[LDA] P21/c-phase Hf0.5Zr0.5O2 with 6.25% of cation sites Al, 6.25% of cation sites Ga and 3.12% of O sites vacant to compensate charge, stress-free, one quasi-random Hf14Zr14Al2Ga2O62 cell (remark: not checked against measurements): calculated band gap Eg (counting any defect levels) = 3.71 eV
[r2SCAN] P21/c Hf0.5Zr0.5O2 with 6.25% of the cations replaced by Al, charge-balanced by O vacancies at 1.56% site concentration, clamped to the polar phase's (111) plane at +1% biaxial strain, in its own lowest orientation, one quasi-random Hf15Zr15Al2O63 cell (remark: not checked against measurements; the monoclinic phase is strongly distorted): calculated band gap Eg (counting any defect levels) = 4.55 eV
[HSE06 on r2SCAN+rVV10 geometries] wurtzite GaN with In on 50% of the cation sites, stress-free, one quasi-random Ga24In24N48 cell (remark: this method missed its lab check): calculated band gap Eg (counting any defect levels) = 1.68 eV
[HSE06 on r2SCAN+rVV10 geometries] perovskite CaTiO3, (001) film clamped to the lattice of SrRuO3, space group Pmn21 (remark: not checked against measurements): calculated band gap Eg = 4.32 eV
[r2SCAN] wurtzite-structure GaN containing 33.3 at.% zinc and 16.7 at.% tantalum relative to total cations, stress-free, one quasi-random Ga24Zn16Ta8N48 cell (remark: the same calculation in HSE06 missed its lab check): calculated band gap Eg (counting any defect levels) = 1.22 eV
[LDA] tetragonal (P42/nmc) ZrO2 with Ge on 6.25% of the cation sites, stress-free, one quasi-random Zr30Ge2O64 cell (remark: not checked against measurements): calculated band gap Eg (counting any defect levels) = 4.06 eV
[HSE06 on r2SCAN+rVV10 geometries] 4L-WS2 (AbA/CaC/AcA/CaC), sites lettered from the bottom, anions in capitals (remark: not checked against measurements): calculated band gap Eg = 1.74 eV
[HSE06 on r2SCAN+rVV10 geometries] antipolar orthorhombic (Pbca) ZrO2 with Al on 18.8% of the cation sites and compensating vacancies on 4.69% of the O sites, stress-free, one quasi-random Zr26Al6O61 cell (remark: not checked against measurements): calculated band gap Eg (counting any defect levels) = 5.14 eV
[HSE06 on r2SCAN+rVV10 geometries] α-PbO2-type TiO2 with 1 Ba for Ti and 2 F for O in 8 formula units, lowest arrangement found, stress-free, space group P1 (remark: not checked against measurements; the α-PbO2-type cell is partly reconstructed; the α-PbO2-type cell's phonons weren't tested): calculated band gap Eg = 3.85 eV
[HSE06 on r2SCAN+rVV10 geometries] polar orthorhombic (Pca21) HfO2 with Al on 3.12% of the cation sites and Nb on 3.12% of the cation sites, stress-free, one quasi-random Hf30AlNbO64 cell, uniform polarization reversal with the polar and spacer layers swapping roles: calculated band gap Eg (at the transition state) = 5.02 eV
[r2SCAN+rVV10] wurtzite Al0.67Sc0.33N with hafnium substituted on 12.5% of cation sites and a compensating cation-vacancy concentration of 4.17% of cation sites, stress-free, one quasi-random Al24Sc16Hf6N48 cell (remark: the same calculation in HSE06 missed its lab check): calculated band gap Eg (counting any defect levels) = 2.63 eV
[HSE06 on r2SCAN+rVV10 geometries] tetragonal (P42/nmc) Hf0.5Zr0.5O2:Fe with Fe at a cation-site fraction of 6.25% and compensating V_O at an O-site fraction of 1.56%, stress-free, one quasi-random Hf15Zr15Fe2O63 cell (remark: not checked against measurements): calculated band gap Eg (counting any defect levels) = 4.12 eV
[DD-PBE0 on r2SCAN+rVV10 geometries] Ruddlesden–Popper (RP) compound Sr2TiO4, (001) film at -3% biaxial strain, space group Cmce (remark: not checked against measurements): calculated band gap Eg = 4.09 eV
[DD-PBE0 on r2SCAN+rVV10 geometries] Zr-doped CaTiO3 perovskite (6 Zr replacing Ti per 8 f.u.), one quasi-random cell, stress-free, space group P21 (remark: not checked against measurements): calculated band gap Eg = 5.24 eV
[LDA] zinc blende Al0.67Sc0.33N doped with 2.08% In on the cation sites, stress-free, one quasi-random Al31Sc16InN48 cell (remark: the same calculation in HSE06 missed its lab check): calculated band gap Eg (counting any defect levels) = 2.81 eV
[r2SCAN+rVV10] Y-doped antipolar orthorhombic Pbca ZrO2 with 6.25% Y on the cation sites and 1.56% charge-compensating O vacancies on the O sites, clamped to the polar phase's (001) plane at +2% biaxial strain, in its own lowest orientation, one quasi-random Zr30Y2O63 cell (remark: not checked against measurements): calculated band gap Eg (counting any defect levels) = 3.87 eV